## dissociation of adsorbed CH3OH into adsorbed CH3O and H on C6H6-precovered Mo(321) (1.2 C6H6 per nm²), 1.67 nm² cell
harmonic transition-state theory on rev-vdW-DF2 results
remark: this method missed its lab check on clean surfaces' barriers
log10 of the forward rate constant in s⁻¹ (200 °C): 11.3
log10 of the forward rate constant in s⁻¹ (300 °C): 11.6
log10 of the forward rate constant in s⁻¹ (400 °C): 11.9
log10 of the backward rate constant in s⁻¹ (300 °C, per site at unit coverages): -4.8

## a-In-Zn-O (cation ratio In:Zn = 2:1), Zn atom (bonded to 4 O; 3.98 Å from the defect) at an O vacancy with one H 3.3 Å away (charge -1; as H on metal; the missing O was bonded to 3 In and 1 Zn; the metals nearest to the vacant site are In at 1.8 Å, In at 1.9 Å, In at 2.0 Å, In at 3.4 Å and In at 3.5 Å)
LAK on r2SCAN geometries results
remark: such values missed their lab check; a learned potential made the glass; metals trap two of the electrons, and in HSE06 such forms are almost never as stable as charge +1
quadrupole coupling C_Q of ⁶⁷Zn: 22.0 MHz

## cleavage of the W–O bond by aqueous HF2⁻ in the WO2(OH)-OWO2OH cluster model of WO3, 1 further explicit water, etchant at 1 mol/L, a path on which the metal first binds the new group
ωB97M-V/C-PCM//B3LYP-D4 results
remark: this method missed its lab check; includes the metal's uptake of water; the metal may hold too few waters; with so few waters the separated reactants lie too high, so the etchant seems too reactive; forms with a further bridge, which can be much lower, were left out
Gibbs energy of the reactant complex relative to the separated reactants (25 °C): -39.5 kJ/mol
Gibbs energy of the first intermediate relative to the separated reactants (with the bond whole and a new group other than water on the metal, 25 °C): -90.5 kJ/mol
Gibbs energy of the second transition state relative to the separated reactants (W-F forms and H transfer, 25 °C): -67.5 kJ/mol
Gibbs energy of the second intermediate relative to the separated reactants (with the bond whole and a new group other than water on the metal, 25 °C): -124.1 kJ/mol
Gibbs energy of the third transition state relative to the separated reactants (W-O breaks, 25 °C): -80.0 kJ/mol
Gibbs energy of the product complex relative to the separated reactants (25 °C): -105.5 kJ/mol

## Ir(cod)Cp adsorbed on Ir(111) precovered with 1.2 (Cp) per nm², 1.61 nm² cell, cod: 1,5-cyclooctadiene
rev-vdW-DF2 results
longest Ir-C bond length within the adsorbate: 2.32 Å
longest C-C bond length within the adsorbate: 1.54 Å

## clean monoclinic HfO2(001) slab, surface Hf atom (bonded to 6 O; 0.9 Å below the adsorbate-free surface's top heavy atom) beside reacted AlMe2(OiPr) (split into C4H10AlO (on Hf and O) and CH3 (on Hf)), coverage 0.95 per nm²
HSE06 ΔSCF on r2SCAN+rVV10 geometries results
remark: its lab check passed, but had no case like this; the surface is metastable, as it has a lower form; its calibration, in a metal, may not carry over; other products may be lower; less sure for a transition metal in a compound
core-level Hf 4f7/2 binding energy (from the vacuum level of the adsorbate-free surface, calibrated to one measured line): 22.21 eV

## Si-Ti co-doped Pbcn HfO2 (6.25 cat.% Si, 6.25 cat.% Ti), stress-free, one quasi-random Hf28Si2Ti2O64 cell
GGA-PBEsol results
remark: not checked against measurements
shortest edge of the pseudocubic cell: 4.857 Å
middle edge of the pseudocubic cell: 5.120 Å
longest edge of the pseudocubic cell: 5.607 Å

## 8.8 O per nm² adsorbed on fully H-capped Ge(110) (one H on every topmost Ge), reaction 1/2 O2(g) → O(surface), 1.36 nm² cell
r2SCAN+rVV10 results
remark: this method missed its lab check on metals
mean reaction energy (from zero up to this coverage): -2.74 eV
mean reaction energy (from 4.4 per nm² up to this coverage): -2.71 eV

## a-InGaZnO4 model prepared by cooling at 3 K/ps, O atom (bonded to 2 In and 1 Ga; 3.58 Å from the defect) at an O vacancy (charge +2; the missing O was bonded to 2 In and 1 Ga; nearest metals In at 2.0 Å, Ga at 2.1 Å, Ga at 2.5 Å, In at 2.7 Å and Ga at 3.3 Å)
r2SCAN meta-GGA results
remark: such values missed their lab check; a learned potential made the glass
quadrupole coupling C_Q of ¹⁷O: 5.29 MHz
field-gradient asymmetry η: 0.15